| formula | case | method | remark | result |
|---|---|---|---|---|
| reduced-density amorphous InGaZnO<sub>4</sub> (ρ = 4.75 g cm⁻³) | In atom (bonded to 5 O and 1 H; to 6 O without the defect; 2.20 Å from the defect) at interstitial H (charge -1; as H on metal; nearest metals Zn at 1.7 Å, In at 2.2 Å, In at 2.2 Å, Ga at 2.9 Å and In at 3.3 Å) | HSE06 on r2SCAN geometries | such values missed their lab check, which had only other elements; a learned potential made the glass; usually not the lowest form at this charge; includes a lasting rearrangement of the glass | C_Q(¹¹⁵In) -243 MHz |
| amorphous oxide of In and Ga in the atomic ratio 3:1 | In atom (bonded to 5 O; 2.80 Å from the defect) at interstitial H (charge -1; as a hydroxyl; nearest metals In at 2.6 Å, Ga at 2.6 Å, In at 2.8 Å, In at 2.8 Å and In at 3.1 Å) | HSE06 on r2SCAN geometries | such values missed their lab check, which had only other elements; a learned potential made the glass; it may ionize in a larger cell; metals trap two of the electrons, and in HSE06 such forms are almost never as stable as charge +1; includes a lasting rearrangement of the glass | C_Q(¹¹⁵In) -64 MHz |
| amorphous phase of In-Ga-Zn-O with 4:2:3 cation stoichiometry | In atom (bonded to 5 O; 3.74 Å from the defect) at an O vacancy holding two H (charge 0; as two H on metals; the missing O was bonded to 3 In; nearest metals In at 1.9 Å, In at 2.2 Å, In at 2.3 Å, Zn at 2.9 Å and Zn at 3.2 Å) | r2SCAN | such values missed their lab check, which had only other elements; a learned potential made the glass | C_Q(¹¹⁵In) 326 MHz; quadrupole asymmetry parameter η 0.19 |
| amorphous oxide of In and Zn in the atomic ratio 5:1 | In atom (bonded to 5 O at 2.04 to 2.32 Å), non-defective cell, melt-quench realization 2 | HSE06 on r2SCAN geometries | such values missed their lab check, which had only other elements; a learned potential made the glass | C_Q(¹¹⁵In) 171 MHz |